transition state of the gas-phase oxidative addition Ru(cymene) + CH3OH → RuH(cymene)(CH3O), triplet path; cymene: p-cymene; ωB97X-D3(BJ); absolute frequency of the imaginary mode: 1304 cm^-1; Σq_Hirshfeld (atoms of reactant 1): 0.16 e; net spin population (α − β) on the first reactant moiety: 1.63
transition structure of aqueous-phase Sc-O bond cleavage in Sc(OH)F(H2O)-OSc(OH)2(H2O), a cluster representing Sc2O3, by OH⁻, 3 further explicit waters, etchant at 1 mol/L, hydrolysis; at this point: Sc-O breaks; B3LYP-D4/C-PCM; imaginary-mode frequency νi (magnitude): 74 cm^-1